Calculated properties

According to PBEsol ΔSCF on HSE06 geometries, a Si atom (bonded to 4 O at 1.60 to 1.62 Å; 1.1 Å into the amorphous SiO2 from the interface) in a stack of SiO2 on (001) silicon under 1.5% in-plane biaxial compression (remark: atoms' shifts narrowly missed their lab check; one small model of the interface; the frozen core made Si's shifts 12% too large in test molecules; includes this model's interface dipole) has a Si 2p XPS peak shift towards higher binding energy from the average position inside the elemental silicon of 3.29 eV, an initial-state (IS) term of the Si 2p core-level shift (CLS) with the mean line inside the Si taken as zero of 1.44 eV and an electronic relaxation contribution to the Si 2p BE shift from the average over interior atoms of the silicon layer of 1.85 eV.